monoclinic Zn3TeS2(33-1) surface (space group Cc) was studied in r²SCAN, where its surface energy σ equals 0.42 J/m^2.
Within r2SCAN+rVV10, rhombohedral TlSbF6(12-32) surface (space group R-3m) (remark: perhaps lowered by a distortion) is found to have a surface energy σ of 0.21 J/m^2.